Task: estimate the PBEsol result for a neutral missing N atom (site 3 of 5) in monoclinic Nb5WCN5 (Cm) (36-atom simulation cell, with respect to the elemental phases).
Answer: energy of formation 3.0 eV

Q: What does SCAN give for orthorhombic Zn3NiO4 (Cmmm) (remark: not the ground state)?
A: The net magnetic moment μ is 0.2 μB per atom.

Task: estimate the PBEsol result for trigonal ordered SrNi2Ge0.5Si0.5 (P-3m1).
Answer: density of electronic states g(E) within roughly 0.2 eV on either side of the Fermi level 0.612 states/eV per atom, G_VRH 37.37 GPa, VRH-averaged elastic modulus E 97.39 GPa, C11 197.1 GPa, C12 78.83 GPa and C13 27.02 GPa

Task: estimate the HSE06 result for a neutral Hf vacancy (next to 3 C and 3 N) in Hf2TaC2N (P3m1) (54-atom cell).
Answer: density of electronic states g(E) within roughly 0.4 eV on either side of the Fermi level 0.178 states/eV per atom

Q: What does HISS give for orthorhombic RbKPtTe2 (Imm2)?
A: The directionally averaged hole effective mass (harmonic mean) is 0.523 m_e, the G_VRH is 10.61 GPa, the VRH-averaged elastic modulus E is 27.89 GPa, the VRH Poisson's ratio is 0.315, the polycrystalline longitudinal sound velocity is 2.649 km/s and the aggregate shear-wave velocity VS is 1.376 km/s.

Q: What does HSEsol give for a (001) film of GeO2 (about 10 Å thick, with Te for the outermost O)?
A: The calculated Eg^dir is 2.375 eV.

Task: estimate the AM05 result for tetragonal ScZrS (P4/nmm) (remark: doubtful: it includes the strain energy of another functional's geometry).
Answer: E_form -1.2 eV atom⁻¹

Q: What does HSE06+D3(BJ) give for a sheet of Nb2Sn3S6Se4 (Cm) (2 layers)?
A: The calculated Eg^dir is 0.684 eV.